PBEsol on HSE06 geometries run on monoclinic ZrO2 (P21/c), Cl on O's site next to Mg on Zr's site, charge 0, spin 1/2, on the O site with 3 Zr at a mean 2.09 Å, about C1 symmetry, nucleus: Zr with 7 O at 2.05 to 2.33 Å, 2.15 Å from the atom with the most spin (remark: this charge is never the stable one; the isotropic part is numerically unsure by about 3 MHz; the isotropic part lacks core polarization) finished: ⁹¹Zr Fermi contact term A_iso = 8.78 MHz
PBEsol on HSE06 geometries run on sapphire (aluminum oxide), Ga_{Al}-Zr_{Al} pair, charge 0, spin 1/2, about C1 symmetry, nucleus: Zr with 6 O at 2.00 to 2.19 Å, part of the defect and with the most spin (remark: hardly checked against measurements for such a metal; this charge is never the stable one; much of the isotropic part may be the PAW potential's error; the isotropic part is numerically unsure by about 3 MHz; the orbital term is left out, and may be large; the isotropic part lacks core polarization) finished: ⁹¹Zr Fermi contact term A_iso = 94.6 MHz
PBEsol on HSE06 geometries run on ordered Hf0.5Zr0.5O2 (Pc), Sr_{Hf}-Ta_{Hf} pair, polar orthorhombic phase, Hf and Zr in alternate (001) planes, charge 0, spin 1/2, about C1 symmetry, nucleus: Zr with 7 O at 2.01 to 2.33 Å, 2.1 Å from the atom with the most spin (remark: this charge is never the stable one; the isotropic part is numerically unsure by about 3 MHz; the isotropic part lacks core polarization) finished: ⁹¹Zr Fermi contact term A_iso = 10.8 MHz
r2SCAN on HSE06 geometries run on monoclinic HfO2 (P21/c), Sc on Hf's site next to Zr on Hf's site, charge 0, spin 1/2, about C1 symmetry, nucleus: Zr with 7 O at 2.02 to 2.28 Å, part of the defect, 3.77 Å from the atom with the most spin (remark: the isotropic part is numerically unsure by about 3 MHz; the isotropic part lacks core polarization; in a test radical the isotropic part was over 25% off the all-electron value) finished: ⁹¹Zr Fermi contact term A_iso = 0.82 MHz
HSE06 hybrid DFT run on zircon-type ZrSiO4, F_{O}-Y_{Zr} pair, charge +1, spin 1/2, about C1 symmetry, nucleus: Zr with 8 O at 2.07 to 2.31 Å, 2.2 Å from the atom with the most spin (remark: the isotropic part is numerically unsure by about 3 MHz; the isotropic part lacks core polarization) finished: ⁹¹Zr Fermi contact term A_iso = 11.3 MHz